We ran evGW0@PBEsol on K3Ag3SbAs in R3m (at 1.5 GPa) and found that its calculated smallest direct gap is 1.677 eV and its median energy of the optical transitions is 3.597 eV.